Simulation summary

| formula | theory | closest O(ads)–Al(surf) contact [Å] | largest O-H bond length inside the adsorbate [Å] |
|---|---|---|---|
| H2O* on Al/Cu-terminated θ-CuAl2(101) | rev-vdW-DF2 | 2.04 | 1.00 |